harmonic transition-state theory on r²SCAN+rVV10//rev-vdW-DF2 gives the formation of NO* and N* from N2O* on the Ru(0001) slab with EtCp preadsorbed at a surface density of 1.9 nm⁻² (A = 1.59 nm²) (remark: the same calculation in rev-vdW-DF2 missed its lab check on clean surfaces' barriers) a log10(kf/s⁻¹) at 200 °C of 11.0, a log10(kf/s⁻¹) at 300 °C of 11.3, a log10(kf/s⁻¹) at 400 °C of 11.6, a log10 of the reverse rate coefficient in s⁻¹ per surface site at 300 °C, for unit coverages of the reacting species of -4.9 and a log10 of the reactive sticking probability at 300 °C, assuming no blocking by the layer of 0.0.
harmonic transition-state theory on rev-vdW-DF2 gives the dissociation step *SiHN(CH3)2 → *N(CH3)2 + *SiH on the (110) facet of Mo (remark: this method missed its lab check on barriers) a log10(kf/s⁻¹) at 200 °C of 7.7, a log10(kf/s⁻¹) at 300 °C of 8.4, a log10(kf/s⁻¹) at 400 °C of 8.9 and a log10 of the reverse rate coefficient in s⁻¹ per surface site at 300 °C, for unit coverages of the reacting species of 5.9.